First-principles data

Task: estimate the PBEsol result for double perovskite Ba2NiWO6 (shear strain of +6.75% between the [110] and [001] directions).
Answer: total magnetic moment per atom 0.2 Bohr magnetons per atom

Task: estimate the PBE+U result for La2CoIrO6 in P21/c.
Answer: total magnetic moment per atom 0.4 Bohr magnetons per atom

Task: estimate the PBEsol result for MnAuNiIn in F-43m.
Answer: total magnetic moment per atom 1.0 Bohr magnetons per atom

Task: estimate the PBE result for monoclinic Mn2FeO3 in No. 10 (biaxially strained by -1.5% in the (001) plane).
Answer: total magnetic moment per atom 2.2 Bohr magnetons per atom